First-principles data

Compound	Symmetry	Functional	Result
triclinic C8H3Cl3N2O2	No. 2	r2SCAN+rVV10	electron effective mass m_e* at 21° to [11−1] 2.6 m_0; electron effective mass m_e* at 13° to [1−10] 4.9 m_0; electron effective mass m_e* at 6° to [111] 7.9 m_0
trigonal GdErO2Se	No. 156	DFT (r2SCAN)	in-plane (ab) electron effective mass 0.92 m_0; electron effective mass along [001] 0.84 m_0
orthorhombic NaLiMnCl4	No. 74	r2SCAN+U	m_e* along b 1.0 m_0; conduction-band effective mass along a 13 m_0
monoclinic C9H16N2O6	No. 9	r2SCAN+rVV10	electron effective mass m_e* at 4° to [101] 2.8 m_0; electron mass 24° off the a-axis 4.6 m_0